Simulation summary

Ag6P2O6SeS [R3] was studied in r2SCAN, where its electron effective mass equals 0.33 mₑ.
AgZnVS2O2 [C2] was studied in BLYP, where its electron effective mass equals 1.16 mₑ.
Within PBEsol, ordered Si0.25Ge0.75SSe [P1] is found to have an electron effective mass of 0.73 mₑ.
ordered Mg0.6Zn0.4S0.6Se0.4 [Cm] was studied in r2SCAN, where its electron effective mass equals 0.22 mₑ.
ScSbO4 [P2_1/c] was studied in MGGAC, where its electron effective mass equals 0.48 mₑ.
KNaHOCl [Pm] was studied in PBEsol, where its electron effective mass equals 0.44 mₑ.
LiSc2TaO6 [P2_1/c] was studied in AK13, where its electron effective mass equals 1.68 mₑ.
Within MGGAC, AgIn4AlSe8 [P-42m] is found to have an electron effective mass of 0.21 mₑ.
ordered ZnCl1.5Br0.5 [Pmm2] was studied in GLLB-SC, where its electron effective mass equals 0.40 mₑ.
Within HSE06, Li3Hg2In3Te8 [P-4] is found to have an electron effective mass of 0.15 mₑ.
MgHg2Zn2S5 [R3m] was studied in r2SCAN, where its electron effective mass equals 0.15 mₑ.
Rb2ZrClI5 [I4mm] was studied in r²SCAN+rVV10+SOC (remark: doubtful), where its electron effective mass equals 1.10 mₑ.
ordered Sn0.5Si0.5S0.5Se1.5 [P3m1] was studied in optB88-vdW, where its electron effective mass equals 0.34 mₑ.
BaMgPO4F [C2/c] was studied in r2SCAN, where its electron effective mass equals 0.46 mₑ.
BaSrMgP2 [Cm] was studied in LDA, where its electron effective mass equals 0.41 mₑ.
Within LDA, ordered Cs0.5Li0.5CuBr2 [I222] is found to have an electron effective mass of 0.51 mₑ.
LaHgPO [P4/nmm] was studied in r²SCAN+rVV10, where its electron effective mass equals 0.24 mₑ.
Cs2H2SSe [Pm] was studied in WC, where its electron effective mass equals 0.37 mₑ.
KRbLaYTeS3 [Pm] was studied in HSE06 (remark: doubtful), where its electron effective mass equals 0.67 mₑ.
Within PBEsol, NaLiAg2HfS4 [P-42m] is found to have an electron effective mass of 0.45 mₑ.
Within HISS, Mg3Hg5S6Se2 [P3m1] is found to have an electron effective mass of 0.14 mₑ.
Within HSE06+D3(BJ), PbHgBr2I2 [C2/m] (remark: doubtful) is found to have an electron effective mass of 0.27 mₑ.
Within r²SCAN+D3(BJ)-ATM, NaBaSF [P4/nmm] is found to have an electron effective mass of 0.42 mₑ.
Ba2Mg2O2SeTe [P3m1] was studied in r²SCAN+D3(BJ), where its electron effective mass equals 0.30 mₑ.